## pair of neutral Ne and Zn atoms in vacuum, lowest-lying state found, unrestricted orbitals
scalar-relativistic r²SCAN results
expectation value of S² (0.45 Å apart): 0.00
expectation value of S² (0.5 Å apart): 0.00
expectation value of S² (0.6 Å apart): 2.00
expectation value of S² (0.7 Å apart): 2.01
expectation value of S² (0.8 Å apart): 2.00
expectation value of S² (0.9 Å apart): 0.00

## pair of neutral B and Co atoms in vacuum, lowest-lying state found, unrestricted orbitals
scalar-relativistic r²SCAN results
expectation value of S² (0.35 Å apart): 0.00
expectation value of S² (0.4 Å apart): 2.00
expectation value of S² (0.45 Å apart): 2.00
expectation value of S² (0.5 Å apart): 2.00
expectation value of S² (0.6 Å apart): 2.00
expectation value of S² (0.7 Å apart): 0.40

## pair of neutral Kr and Ba atoms in vacuum, lowest-lying state found, unrestricted orbitals
scalar-relativistic r²SCAN results
expectation value of S² (0.35 Å apart): 2.00
expectation value of S² (0.4 Å apart): 2.01
expectation value of S² (0.45 Å apart): 0.00
expectation value of S² (0.5 Å apart): 2.00
expectation value of S² (0.6 Å apart): 12.02
expectation value of S² (0.7 Å apart): 0.00

## pair of neutral Be and Sn atoms in vacuum, lowest-lying state found, unrestricted orbitals
scalar-relativistic r²SCAN results
expectation value of S² (0.9 Å apart): 2.01
expectation value of S² (1 Å apart): 2.01
expectation value of S² (1.1 Å apart): 2.01
expectation value of S² (1.2 Å apart): 2.01
expectation value of S² (1.3 Å apart): 2.02
expectation value of S² (1.4 Å apart): 2.02

## pair of neutral V and Pt atoms in vacuum, lowest-lying state found, unrestricted orbitals
scalar-relativistic r²SCAN results
expectation value of S² (0.3 Å apart): 3.77
expectation value of S² (0.35 Å apart): 3.76
expectation value of S² (0.4 Å apart): 0.76
expectation value of S² (0.45 Å apart): 0.75
expectation value of S² (0.5 Å apart): 3.76
expectation value of S² (0.6 Å apart): 8.75

## an isolated pair of neutral Cs and Tl atoms, lowest electronic state found, spin-unrestricted
scalar-relativistic r²SCAN results
expectation value of S² (0.4 Å apart): 2.01
expectation value of S² (0.45 Å apart): 2.01
expectation value of S² (0.5 Å apart): 2.01
expectation value of S² (0.6 Å apart): 1.01
expectation value of S² (0.7 Å apart): 2.01
expectation value of S² (0.8 Å apart): 6.05

## pair of neutral Hg and Bi atoms in vacuum, lowest-lying state found, unrestricted orbitals
scalar-relativistic r²SCAN results
expectation value of S² (0.45 Å apart): 0.75
expectation value of S² (0.5 Å apart): 0.76
expectation value of S² (0.6 Å apart): 3.75
expectation value of S² (0.7 Å apart): 0.75
expectation value of S² (0.8 Å apart): 0.75
expectation value of S² (0.9 Å apart): 0.75

## pair of neutral Si and Y atoms in vacuum, lowest-lying state found, unrestricted orbitals
scalar-relativistic r²SCAN results
expectation value of S² (0.5 Å apart): 3.76
expectation value of S² (0.6 Å apart): 0.76
expectation value of S² (0.7 Å apart): 0.76
expectation value of S² (0.8 Å apart): 3.77
expectation value of S² (0.9 Å apart): 3.78
expectation value of S² (1 Å apart): 0.76